DFT results

Formula  Space group  Case  Method  Remark  Result
tin mercury selenide (SnHgSe2)  R3m, rhombohedral  sheet, 1L  r²SCAN+D3(BJ)  -  cleavage energy Ecl 0.33 J m-2
MgSc4C2S  P-6m2  (11-20) surface, 8.4 Å film  PBEsol  -  γ_surf 1.58 J m-2
TiVWMn intermetallic  F-43m, cubic  (110)-oriented surface, 10.6 Å slab  PBEsol  -  density of states within about 0.2 eV of the Fermi energy 1.169 states/eV per atom
Sc8C3Se4O  R-3m, rhombohedral  -  PBEsol  -  density of states within about 0.4 eV of the Fermi energy 0.280 states/eV per atom
Ti3Rh intermetallic  Cmcm, orthorhombic  -  PET-OMAD-S (machine-learned potential)  -  ΔEf -0.46 eV/atom
cadmium monoxide  P63mc, hexagonal  neutral oxygen self-interstitial, supercell size: 32 atoms, chemical potential limit: O-rich  LDA  doubtful: it includes the strain energy of another functional's geometry  E_form 1.06 eV
Sc3Sb2Te  -  (010) film, parent-cubic {110} orientation, thickness of about 12 Å, with replacement of the outermost antimony by arsenic  optB88-vdW  -  calculated band gap Eg 0.00 eV
Ag4Al3 intermetallic  Cm, monoclinic  -  HISS  -  calculated band gap Eg 0.00 eV
zinc carbodiimide  R-3m, rhombohedral  (10-10)-oriented surface, 9.3 Å slab  HSE06  -  ionisation energy 5.68 eV
Ir2Rh3Ni2 intermetallic  P-1, triclinic  -  r2SCAN  -  volume per atom 13.0 Å³ per atom
niobium tin sulfide (NbSn2S6)  R-3, rhombohedral  neutral lithium interstitial, 36 atoms per supercell, pure elements as reference  HSE06+D3(BJ)  doubtful: it includes the strain energy of another functional's geometry  E_form -2.77 eV
Ca2GaBi4 intermetallic  I4/mmm, tetragonal  -  v2-sregTM  doubtful  density of states within about 0.4 eV of the Fermi energy 0.425 states/eV per atom
Cd2SePo  I-42d, tetragonal  -  PET-MAD-S 1.6 (machine-learned potential)  -  volume per atom 33.2 Å³ per atom
Nb2Co3Al intermetallic  P63/mmc, hexagonal  -  BEEF-vdW  -  volume per atom 13.3 Å³ per atom
La3ZnIn2  P4/mmm  -  HSE06  -  density of states within about 0.2 eV of the Fermi energy 0.569 states/eV per atom
Pt3Pd2Zn4 intermetallic  P-3m1, trigonal  (0001)-oriented surface, 8.0 Å slab  r2SCAN  -  γ_surf 1.53 J m-2
NbCu2 intermetallic  I4/mmm, tetragonal  (100)-oriented surface, 5.4 Å slab  vdW-DF3-opt2  -  density of states within about 0.2 eV of the Fermi energy 1.354 states/eV per atom
tin silicide (Sn3Si5)  I-42m, tetragonal  bismuth on the tin site (site 2 of 2), site fraction 1/15  LDA  -  calculated largest eigenvalue gap in the neighborhood of the Fermi level 0.427 eV; calculated electronic gap between occupied and empty levels 0.000 eV
tin germanide (SnGe3)  R-3, rhombohedral  (11-20)-oriented surface, 15.5 Å slab  HSE06  doubtful: it includes the strain energy of another functional's geometry  γ_surf 0.72 J m-2
YbPd intermetallic  Pm-3m, cubic  neutral antisite palladium on the ytterbium sublattice, 32-atom host supercell  r2SCAN  -  avg. 1NN radial relaxation around the defect (+ outward, − inward) -0.022 Å; displacement d_max of the most displaced host atom 0.160 Å
Hf6NO  P-31c, trigonal  phosphorus on the nitrogen site, site fraction 1/4  SevenNet-l3i5 (machine-learned potential)  -  ΔE_sub 1.88 eV
As3Se4  R-3m  -  rVV10  -  density of states within about 0.2 eV of the Fermi energy 0.484 states/eV per atom
BaSrMgIn intermetallic  F-43m, cubic  (110)-oriented surface, 5.8 Å slab  vdW-DF  -  work function φ 1.37 eV
ZrSi2C3  Pmm2, orthorhombic  neutral antisite carbon on the silicon sublattice (site 3 of 3), 24-atom host supercell  r2SCAN  -  avg. 1NN radial relaxation around the defect (+ outward, − inward) -0.250 Å; displacement d_max of the most displaced host atom 0.294 Å
Ga4P3Sb  P1, triclinic  arsenic on the antimony site, site fraction 1/4  TM  -  calculated largest eigenvalue gap in the neighborhood of the Fermi level 0.785 eV; calculated electronic gap between occupied and empty levels 0.785 eV
AgZnInTe3  Cm  (010) surface, 4.5 Å film  vdW-DF3-opt1  -  ionisation energy 5.33 eV
potassium sodium iodide (K3Na2I5)  Immm, orthorhombic  (100)-oriented surface, 9.5 Å slab  PBEsol  -  ionisation energy 5.46 eV
SnPt2O6  C2/m  -  mTASK  doubtful  average electron effective mass 1.16 mₑ
Ca2Pd2In  C2/c  -  PBEsol  -  elastic Debye temperature θD 248.0 K
Cd2ZnSeTe2  I-4m2  -  Stillinger-Weber (force field)  -  softest optical mode frequency at q = 0 (negative if unstable) 64.08 cm-1
Sc2Rh5B2Si  P4/mbm, tetragonal  -  N12  -  density of states within about 0.4 eV of the Fermi energy 0.291 states/eV per atom
SrLa2  I4/mmm  (110) surface, 7.9 Å film  HSE06  -  density of states within about 0.2 eV of the Fermi energy 1.075 states/eV per atom